At the DFT-PBEsol level, NiZrGeAs (No. 129) shows a bulk modulus B<sub>0</sub> of 143 GPa.

According to DFT-PBEsol, NaReF<sub>6</sub> (No. 225) has a bulk modulus B<sub>0</sub> of 22 GPa.

According to DFT-PBEsol, Ni<sub>5</sub>Ga<sub>6</sub> (No. 71) has a bulk modulus B<sub>0</sub> of 158 GPa.

At the MACE-MPA-0 (machine-learned potential) level, Ni6Co3Cu2Al (Immm) shows a bulk modulus B<sub>0</sub> of 182 GPa.

At the MACE-MPA-0 (machine-learned potential) level, Sr<sub>2</sub>ZnSbP (No. 46) shows a bulk modulus B<sub>0</sub> of 40 GPa.

According to rVV10, AgSb<sub>2</sub>Te<sub>4</sub> (No. 166) has a bulk modulus B<sub>0</sub> of 43 GPa.

According to hybrid DFT (HSE06), Sr<sub>2</sub>MnPt<sub>3</sub>Si<sub>4</sub> (No. 115) (remark: doubtful) has a bulk modulus B<sub>0</sub> of 110 GPa.

According to PET-MAD-S 1.6 (machine-learned potential), Ru<sub>5</sub>Ir<sub>4</sub> (No. 139) has a bulk modulus B<sub>0</sub> of 265 GPa.

At the SevenNet-l3i5 (machine-learned potential) level, Sc4FeTe (C2/c) shows a bulk modulus B<sub>0</sub> of 63 GPa.

According to DFT-PBEsol, Cu<sub>3</sub>Al<sub>4</sub> (No. 160) has a bulk modulus B<sub>0</sub> of 111 GPa.

At the DFT-PBEsol level, Ga<sub>3</sub>Al<sub>2</sub>P<sub>4</sub>Sb (No. 160) shows a bulk modulus B<sub>0</sub> of 74 GPa.

At the DFT (r2SCAN) level, Ti<sub>8</sub>Ni<sub>2</sub>CuAg (No. 139) shows a bulk modulus B<sub>0</sub> of 138 GPa.

At the PET-OMat-S (machine-learned potential) level, CrIr<sub>2</sub> (No. 189) shows a bulk modulus B<sub>0</sub> of 321 GPa.

At the bond-order (force field) level, CdZn<sub>4</sub>Te<sub>5</sub> (No. 82) shows a bulk modulus B<sub>0</sub> of 51 GPa.

At the MEAM (force field) level, Mn4FeNi15 (P4/mmm) shows a bulk modulus B<sub>0</sub> of 178 GPa.

According to PET-OMat-S (machine-learned potential), Nb<sub>3</sub>Se<sub>12</sub>I (No. 128) has a bulk modulus B<sub>0</sub> of 13 GPa.

According to PET-MAD-S 1.6 (machine-learned potential), Ba<sub>4</sub>Pt<sub>8</sub>AsP<sub>3</sub> (No. 21) has a bulk modulus B<sub>0</sub> of 88 GPa.

At the DFT-PBEsol level, double perovskite MgLa<sub>2</sub>ZrO<sub>6</sub> shows a bulk modulus B<sub>0</sub> of 147 GPa.

According to DFT-PBEsol, MgNiN (No. 123) has a bulk modulus B<sub>0</sub> of 138 GPa.

According to DFT-PBEsol, LaSc2In3 (P4/mmm) has a bulk modulus B<sub>0</sub> of 65 GPa.

According to PET-OMAD-S (machine-learned potential), SrRuSi<sub>2</sub> (No. 11) has a bulk modulus B<sub>0</sub> of 102 GPa.

According to DFT-PBEsol, Bi3TeSe3 (P21/m) has a bulk modulus B<sub>0</sub> of 37 GPa.

According to DFT (r2SCAN), K2LiBP2 (C2/m) has a bulk modulus B<sub>0</sub> of 24 GPa.

According to PET-OMAD-S (machine-learned potential), SrCa<sub>8</sub>Bi<sub>6</sub> (No. 148) has a bulk modulus B<sub>0</sub> of 28 GPa.

According to PET-MAD-S 1.6 (machine-learned potential), Sr<sub>3</sub>AgIn (No. 63) has a bulk modulus B<sub>0</sub> of 23 GPa.

According to DFT-PBEsol, BaZnO<sub>2</sub> (No. 63) has a bulk modulus B<sub>0</sub> of 101 GPa.

According to HSE06+D3(BJ), Hf<sub>4</sub>S<sub>3</sub>Se<sub>4</sub>Te (No. 156) has a bulk modulus B<sub>0</sub> of 42 GPa.

At the DFT-PBEsol level, Ga<sub>4</sub>BP<sub>5</sub> (No. 160) shows a bulk modulus B<sub>0</sub> of 93 GPa.

According to PET-MAD-S 1.6 (machine-learned potential), Nb<sub>2</sub>VC<sub>2</sub> (No. 127) has a bulk modulus B<sub>0</sub> of 240 GPa.

According to DFT-PBEsol, TaWGe (No. 189) has a bulk modulus B<sub>0</sub> of 245 GPa.

At the DFT-PBEsol level, FeCoHfSi2 (I-4m2) shows a bulk modulus B<sub>0</sub> of 205 GPa.

According to PET-OMat-S (machine-learned potential), Nb<sub>6</sub>Mo<sub>5</sub>Co (No. 71) has a bulk modulus B<sub>0</sub> of 205 GPa.